compound	space group	case	method	remark	result
monoclinic barium bismuth oxide	C2/m, No. 12	-	r2SCAN + spin-orbit coupling	The undoped crystal's own electrons and holes change the coefficient by 10 μV/K or more up to 10¹⁸ per cm³ at 300 K, up to 10²⁰ at 600 K and up to 10²⁰ at 900 K, and the second set's often at heavier doping and lower temperature too. Those values, of which some even have their sign reversed, hang on the gap, and on giving electrons and holes the same relaxation time. r2SCAN usually makes a gap too narrow. HSE06 gives these bands a gap of 0.59 eV	Seebeck coefficient S of the undoped material at 300 K -118 uV/K; Seebeck coefficient S of the undoped material at 600 K -65 uV/K; Seebeck coefficient S of the undoped material at 900 K -57 uV/K
LiZnBO3	P-1	-	r2SCAN	-	E above hull 0.0 meV/atom; atomisation energy per atom 5.21 eV/atom; ρ 3.69 g/cm3
BaGaAlTe4	P4/nbm	-	r2SCAN+rVV10	-	square root of the per-axis mean-square displacement (MSD) of Ba at 0 K 0.044 Å; square root of the per-axis mean-square displacement (MSD) of Ga at 0 K 0.046 Å; square root of the per-axis mean-square displacement (MSD) of Al at 0 K 0.055 Å; square root of the per-axis mean-square displacement (MSD) of Te at 0 K 0.042 Å
MnCoO4	Pmc21, No. 26	-	r2SCAN+U+rVV10	-	mean onsite force constant of the cobalt atoms 516 N/m; mean onsite force constant of the manganese atoms 449 N/m; mean onsite force constant of the oxygen atoms 252 N/m
MgSrBaSbP	Cmc21, No. 36	evaluated at temperature T = 600 K	r2SCAN+rVV10	-	lattice thermal conductivity (kL) 1.4 W/m-K; isotopically pure lattice thermal conductivity 1.4 W/m-K; κL at 100 nm grain size 1.1 W/m-K; thermal diffusivity of the lattice 1.1 mm²/s; heat capacity at constant volume (Cv) 1.28 MJ/(m³ K); heat-capacity-weighted anharmonic linewidth (% of frequency) 3.0
ZrAg2Fr2Se4	C222, No. 21	evaluated at temperature T = 300 K	r2SCAN+rVV10	-	50% thermal conductivity accumulation frequency 25 cm⁻¹; 90% thermal conductivity accumulation frequency 78 cm⁻¹
ReNa2O3	P63/mcm, No. 193	evaluated at temperature T = 600 K	r2SCAN	-	lattice thermal conductivity (kL) 1.7 W/m-K; isotopically pure lattice thermal conductivity 1.7 W/m-K; κL at 100 nm grain size 1.4 W/m-K; thermal diffusivity of the lattice 0.58 mm²/s; heat capacity at constant volume (Cv) 2.88 MJ/(m³ K); heat-capacity-weighted anharmonic linewidth (% of frequency) 7.3
LiCaAlN2	P21/c	electrons	r2SCAN + spin-orbit coupling	-	thermopower at 600 K for a doping level of 1e+18 cm⁻³ -668 uV/K; thermopower at 600 K for a doping level of 1e+19 cm⁻³ -470 uV/K; thermopower at 600 K for a doping level of 1e+20 cm⁻³ -275 uV/K; thermopower at 600 K for a doping level of 1e+21 cm⁻³ -103 uV/K